Simulation summary

formula  symmetry  case  method  remark  increase in thermal resistivity at 300 K [m K/kW]
beta-trisilicon tetranitride  P63/m  Cr incorporated on the Si sublattice (Cr_Si), neutral defect with 2 unpaired electrons, concentration 1 × 10²⁰ cm⁻³, directionally averaged  r2SCAN + T-matrix and Boltzmann transport  this method missed its lab check; leaves out scattering by the defect's spin or reorientation; this method makes the pure crystal's conductivity far too high  4.5